| Formula | System | Functional | Remark | Minimum energy thermochemically required for the reaction at 0 K [eV] |
|---|---|---|---|---|
| reaction MnI(CO)2(g) + e⁻ → Mn(CO)2⁺(g) + I(g) + 2e⁻ | - | r2SCAN-D4//ωB97X-D3(BJ) | not checked against measurements | 9.79 |
| gas-phase dissociative ionization e⁻ + Hf(vinyl)(OMe)3 → Hf(vinyl)(OMe)2 + OCH3⁺ (rearranged) + 2 e⁻ | - | r2SCAN-D4//ωB97X-D3(BJ) | not checked against measurements | 12.46 |
| the gas-phase dissociative electron attachment e⁻ + LuOCl → LuO⁻ + Cl | - | PBE0-D3(BJ)//ωB97X-D3(BJ) | not checked against measurements | 2.88 |
| gas-phase dissociative electron attachment e⁻ + Hf(iPr)Cl3 → Hf(iPr)Cl2 + Cl⁻ | - | ωB97M-V//ωB97X-D3(BJ) | not checked against measurements | 1.91 |
| WClBr2 + Cl⁻ channel of DEA to gaseous WCl2Br2 | - | PBE0-D3(BJ)//ωB97X-D3(BJ) | not checked against measurements | 0.37 |
| CO⁺ + Ir(CO) + 2e⁻ fragmentation channel of gas-phase Ir(CO)2 under electron impact | - | B2GP-PLYP-D3(BJ)//ωB97X-D3(BJ) | not checked against measurements | 16.12 |
| gas-phase dissociative ionization e⁻ + BMe2(NCO) → BMe2 + NCO⁺ + 2 e⁻ | - | r2SCAN-D4//ωB97X-D3(BJ) | not checked against measurements | 17.36 |
| gas-phase dissociative ionization e⁻ + Sn(OH)(Me-amd) → Sn(OH)⁺ + Me-amd + 2 e⁻ | Me-amd: N,N'-dimethylacetamidinato | B2GP-PLYP-D3(BJ)//ωB97X-D3(BJ) | not checked against measurements | 10.32 |